[optB88-vdW//rev-vdW-DF2] MoCl3 [C2/c] (remark: not checked against measurements; open d shells are described poorly without a U): harmonic formation enthalpy at 298 K relative to solid Mo and gaseous Cl2 at 1 bar = -1.133 eV atom⁻¹
[r2SCAN+rVV10//rev-vdW-DF2] HfCl3 [P63/mcm] (remark: not checked against measurements; has imaginary modes; open d shells are described poorly without a U): harmonic formation enthalpy at 298 K relative to solid Hf and gaseous Cl2 at 1 bar = -2.001 eV atom⁻¹
[rev-vdW-DF2] delta′-NbN (remark: not checked against measurements): harmonic formation enthalpy at 298 K relative to solid Nb and gaseous N2 at 1 bar = -1.290 eV atom⁻¹
[r2SCAN+rVV10//rev-vdW-DF2] TaH2 [Fm-3m] (remark: not checked against measurements): harmonic formation enthalpy at 298 K relative to solid Ta and gaseous H2 at 1 bar = -0.095 eV atom⁻¹
[optB88-vdW//rev-vdW-DF2] rhombohedral B13N2 (remark: not checked against measurements; has imaginary modes; its phonons are doubtful): enthalpy of formation at 298 K from α-boron and N2 gas at 1 bar (harmonic approximation) = -0.235 eV atom⁻¹
[optB88-vdW//rev-vdW-DF2] Cu2Al3 [P-3m1]: formation enthalpy at 298 K including harmonic vibrational contributions = -0.180 eV atom⁻¹
[RPBE//rev-vdW-DF2] RhI3 [C2/m] (remark: not checked against measurements): harmonic formation enthalpy at 298 K relative to solid Rh and gaseous I2 at 1 bar = -0.235 eV atom⁻¹
[r2SCAN+rVV10//rev-vdW-DF2] Ni5P4 [P63mc] (remark: not checked against measurements): heat of formation at 298 K from solid nickel and black phosphorus, with harmonic phonons = -0.514 eV atom⁻¹
[r2SCAN+rVV10//rev-vdW-DF2] tetragonal PdO [P42/mmc] (remark: not checked against measurements; counts from a falsely ferromagnetic state of an element): harmonic formation enthalpy at 298 K relative to solid Pd and gaseous O2 at 1 bar = -0.605 eV atom⁻¹
[optB88-vdW//rev-vdW-DF2] VCl3 [R-3] (remark: not checked against measurements; has imaginary modes; open d shells are described poorly without a U): harmonic formation enthalpy at 298 K relative to solid V and gaseous Cl2 at 1 bar = -1.497 eV atom⁻¹
[rev-vdW-DF2] PdO2 [P42/mnm] (remark: not checked against measurements; counts from a falsely ferromagnetic state of an element; has imaginary modes; open d shells are described poorly without a U): harmonic formation enthalpy at 298 K relative to solid Pd and gaseous O2 at 1 bar = -0.417 eV atom⁻¹
[RPBE//rev-vdW-DF2] V8O [P42/mnm] (remark: not checked against measurements; open d shells are described poorly without a U): harmonic formation enthalpy at 298 K relative to solid V and gaseous O2 at 1 bar = -0.436 eV atom⁻¹
[r2SCAN+rVV10//rev-vdW-DF2] AlB2-type ZrB2 [P6/mmm] (remark: not checked against measurements): formation enthalpy at 298 K including harmonic vibrational contributions = -1.098 eV atom⁻¹
[RPBE//rev-vdW-DF2] rhombohedral Al4C3 [R-3m] (remark: not checked against measurements): formation enthalpy at 298 K including harmonic vibrational contributions = -0.095 eV atom⁻¹
[RPBE//rev-vdW-DF2] Co3O4 [Fd-3m] (remark: not checked against measurements; open d shells are described poorly without a U): harmonic formation enthalpy at 298 K relative to solid Co and gaseous O2 at 1 bar = -0.851 eV atom⁻¹
[rev-vdW-DF2] Cu4O3 [Fddd] (remark: not checked against measurements; open d shells are described poorly without a U): harmonic formation enthalpy at 298 K relative to solid Cu and gaseous O2 at 1 bar = -0.574 eV atom⁻¹
[RPBE//rev-vdW-DF2] Pd3B [Pnma] (remark: not checked against measurements; counts from a falsely ferromagnetic state of an element): formation enthalpy at 298 K including harmonic vibrational contributions = -0.270 eV atom⁻¹
[optB88-vdW//rev-vdW-DF2] hP12-WB2 (remark: not checked against measurements): formation enthalpy at 298 K including harmonic vibrational contributions = -0.305 eV atom⁻¹
[RPBE//rev-vdW-DF2] VP4 [C2/c] (remark: not checked against measurements): heat of formation at 298 K from solid vanadium and black phosphorus, with harmonic phonons = -0.355 eV atom⁻¹
[optB88-vdW//rev-vdW-DF2] cubic ScB12 (remark: not checked against measurements): formation enthalpy at 298 K including harmonic vibrational contributions = -0.239 eV atom⁻¹
[r2SCAN+rVV10//rev-vdW-DF2] L12 Zr3Al: formation enthalpy at 298 K including harmonic vibrational contributions = -0.324 eV atom⁻¹
[r2SCAN+rVV10//rev-vdW-DF2] cubic VN (remark: not checked against measurements; has imaginary modes): harmonic formation enthalpy at 298 K relative to solid V and gaseous N2 at 1 bar = -1.234 eV atom⁻¹
[r2SCAN+rVV10//rev-vdW-DF2] tolbachite (CuCl2) [C2/m] (remark: not checked against measurements; open d shells are described poorly without a U): harmonic formation enthalpy at 298 K relative to solid Cu and gaseous Cl2 at 1 bar = -0.798 eV atom⁻¹
[optB88-vdW//rev-vdW-DF2] Ti2P [P-62m] (remark: not checked against measurements): heat of formation at 298 K from solid titanium and black phosphorus, with harmonic phonons = -1.068 eV atom⁻¹